According to hybrid DFT (HSE06), Fe substituting for V in VPt2S6 (P-3m1) (1 in 4) has an average DOS within approximately ±0.4 eV of the Fermi level of 0.132 states/eV per atom, a spin polarization near the Fermi level of 45.31 %, a total spin moment per cell of 7.544 Bohr magnetons and a largest atomic spin magnetic moment of 3.700 Bohr magnetons.

According to hybrid DFT (HSE06), MgPtNiAl(110) surface (F-43m) (thickness t = 4.3 Å) has a calculated VBM–CBM gap of 0.00 eV.

According to PET-OMat-S (machine-learned potential), La3Pt2Si4 (C2/m) has a modulus of rigidity (Hill average) of 45.04 GPa, a polycrystalline Young's modulus (Hill) of 116.4 GPa, a Poisson's ratio from the Hill-averaged bulk and shear moduli of 0.292, a longitudinal sound speed in the polycrystalline material of 4.487 km/s, a polycrystalline transverse sound velocity of 2.431 km/s and a θD from elastic constants of 287.1 K.

At the DFT (PBEsol) level, ZrNb2Mo(110) surface (P4/mmm) (thickness t = 6.8 Å) shows an average DOS within approximately ±0.2 eV of the Fermi level of 1.314 states/eV per atom.

According to hybrid DFT (HSE06), CaRhP(001) surface (P213) (thickness t = 6.1 Å) (remark: doubtful: it includes the strain energy of another functional's geometry) has a specific surface energy of 1.35 J/m^2.

According to hybrid DFT (HSE06), a neutral Pt vacancy in BaPtIn3 (P4/nmm) (30-atom cell) has an average DOS within approximately ±0.4 eV of the Fermi level of 0.408 states/eV per atom.

At the DFT (r2SCAN) level, neutral interstitial B in C15 Mg2Th (24-atom host supercell, Mg-rich regime) shows an E_form of 1.05 eV.

At the DFT (r2SCAN) level, LiTbSe2 (R-3m) shows a largest atomic spin magnetic moment of 5.806 Bohr magnetons.

At the DFT (PBEsol) level, neutral interstitial He in CaPdAs2 (P21/m) (relative to the pure elements, supercell of 32 atoms) shows an E_form of 1.13 eV.

At the DFT (r2SCAN) level, a substitutional Ir impurity at the Co site in TiCo (Pm-3m) (site fraction 1/16) shows an average DOS within approximately ±0.4 eV of the Fermi level of 0.650 states/eV per atom, a spin polarization near the Fermi level of 63.06 %, a total spin moment per cell of 13.9 Bohr magnetons and a largest atomic spin magnetic moment of 1.340 Bohr magnetons.

According to PET-OMAD-S (machine-learned potential), a substitutional Cd impurity at the Pd site in SrPdGe3 (I4mm) (site fraction 1/5) has a substitutional energy of 1.72 eV.

At the DFT (LDA) level, the (100) surface of Ag2ZnSiO4 (I-4) (7.4 Å film) (remark: doubtful: it includes the strain energy of another functional's geometry) shows a specific surface energy of 1.19 J/m^2.

According to hybrid DFT (HSE06), a substitutional Bi impurity at the Sn site (site 4 of 6) in ordered Sn0.5Ge0.25Si0.25 (Pm) (site fraction 1/12) (remark: doubtful: it includes the strain energy of another functional's geometry) has a substitutional energy of 0.83 eV.

At the DFT (PBEsol) level, Ca2PtPdSn4 (Amm2) shows an average DOS within approximately ±0.4 eV of the Fermi level of 0.348 states/eV per atom.

According to BEEF-vdW, SrZn2InGa(100) surface (I4mm) (thickness t = 6.6 Å) (remark: doubtful: it includes the strain energy of another functional's geometry) has a specific surface energy of 0.75 J/m^2.

According to hybrid DFT (HSE06), MgScIr2Ga2(11-20) surface (P-3m1) (thickness t = 4.3 Å) (remark: doubtful) has an average DOS within approximately ±0.2 eV of the Fermi level of 0.301 states/eV per atom.